Simulation summary

formula; symmetry; case; theory; theoretical minimum direct band gap [eV]
In2HfSiO7; Cm; (010) surface, 8.8 Å film; hybrid DFT (HSE06); 4.339
AlBAs2; P-4m2; (100) surface, 16.4 Å film; r2SCAN+D3(BJ)-ATM; 0.648